Within PBEsol on HSE06 geometries, a Ca–Cu defect pair (Ca_Hf–Cu_i) in monoclinic HfO2 (charge +2, spin 1/2, about C1 symmetry, nucleus: Hf with 7 O at 2.05 to 2.21 Å, 3.54 Å from the atom with the most spin, mean of 2 alike) is found to have a Voronoi spin population of the atom of -0.003 electrons. An O atom (bonded to 2 Ga and 1 Zn at 1.84 to 2.01 Å) (the lower in coupling of 2 such) in a-GaZnO (Ga:Zn = 1:1) (no defects, quench #8) was studied in LAK on r2SCAN geometries (remark: such values missed their lab check; a learned potential made the glass; the sign means little, as η is near 1), where its ¹⁷O C_Q equals -4.85 MHz. the aqueous conversion of [Y(SO4)(OH)(H2O)6] (dodecahedral, singlet, ligand bound by 1 sulfuryl O) to [Y(SO4)(OH)(H2O)4] (pentagonal bipyramidal, singlet, ligand bound by 2 sulfuryl O) (balanced by liquid water; ligand, in any protonation state: sulfate) was studied in LC-ωPBE-D3(BJ)/SMD//B3LYP-D4 with no outer waters (remark: not checked against measurements), where its standard free energy change ΔG° at 25 °C equals -8.5 kJ mol⁻¹. Within optB88-vdW on rev-vdW-DF2 geometries, an ordered monolayer of the amine C8H19N (R-NH2 → RNH2*, R = octyl) on clean MgO(100) surface (remark: not checked against measurements; a small difference, which magnifies errors) is found to have a reaction energy per additional molecule as coverage goes from 3.25 to 3.79 nm⁻² (negative if favourable) of -1.6 eV and a reaction energy per additional molecule as coverage goes from 3.79 to 4.55 nm⁻² (negative if favourable) of -1.8 eV. Within DFT (LDA), a rocksalt MgO/ZnO (111) superlattice (single R-3m domain at 0 K, 2 then 2 cation planes repeated, cell clamped at its stress-free dimensions, pseudocubic axes c ≥ b ≥ a) (remark: not checked against measurements; r2SCAN+rVV10 misses the rise in permittivity seen in real (Be,Mg)O films) is found to have a lowest principal static dielectric constant of 13.6, a principal static dielectric constant ε2 (ε1 ≤ ε2 ≤ ε3) of 16.3 and a largest principal zero-frequency dielectric constant of 16.3. Within DFT-HSE06, interstitial Mo (Mo_i) in α-SnO in No. 129 (remark: an unsure finite-size correction; a lower state may be missing; less sure for a partly filled d or f shell; a charge may not be stable; this method missed its lab check) is found to have a transition level ε(+2/+1) measured from the VBM of 0.06 eV and a transition level ε(+2/+1) measured down from the CBM of 0.27 eV. Within r2SCAN ΔSCF on r2SCAN+rVV10 geometries, a Cl atom (in Cl2Si; bonded to Si, and to Al of the surface; Cl-Si 2.35 Å, Cl-surface Al 2.28 Å) of the adsorbed product of the step SiCl3* → SiCl2* + Cl* (earlier: Si2Cl6 dissociates at its bond to SiCl3; SiCl3 = trichlorosilyl) on pristine α-Al2O3(0001) (θ = 0.73 nm⁻²) (remark: its lab check passed, but had no case like this; the product may have lower forms) is found to have a binding energy Eb of the chlorine 2p3/2 level with respect to the vacuum level of the surface without adsorbates (calibrated to one measured line) of 205.21 eV. the reaction Si2Cl6* → 2 SiCl3* on Si-terminated tetragonal MoSi2(112) precovered with 3.2 PF3 per nm² (1.24 nm² cell) was studied in optB88-vdW//rev-vdW-DF2 (remark: the same calculation in rev-vdW-DF2 missed its lab check on clean surfaces' barriers; a lower path may have been missed; only an estimate, as no saddle converged), where its TS energy vs. gas-phase reactant equals -0.41 eV. the gas-phase proton-transfer reaction WH2(O)F2 + H2 → WH3(O)F + HF was studied in ωB97X-D3(BJ), where its reaction entropy change ΔS at 298 K and a pressure of 1 bar equals 22.3 J/(mol K) and its ΔZPE_rxn equals 11.7 kJ mol⁻¹. Sc diffusion via vacancies in tetragonal Ti2CN in No. 141 (atomically ordered alloy, impurity substituting for titanium and paired with a vacant titanium site) was studied in RPBE on r2SCAN geometries (remark: not checked against measurements), where its Eb(solute–vacancy), with Eb > 0 for attraction equals 0.00 eV. CoH(PF3)4 adsorbed on H-precovered (8.1 nm⁻²) Si-terminated CoSi2(111) (surface cell area 1.49 nm²) was studied in rev-vdW-DF2 (remark: the layer has a lower arrangement that the search missed), where its q_ads (Bader) equals -0.12 e, its work function change upon adsorption, ΔΦ equals 0.16 eV and its upper end of the adsorbate's harmonic vibrational spectrum equals 1879 cm⁻¹. Within HSE06 (relaxed in HSE06), interstitial H in amorphous In-Ga-Zn oxide (In:Ga:Zn = 4:1:1) (Fermi level at the conduction band minimum, against ½H2) (remark: a learned potential made the glass; the activation energy is too high, to judge by measurements) is found to have a standard deviation across samples of the minimum formation energy plus long-range diffusion barrier, charge +1 of 0.11 eV.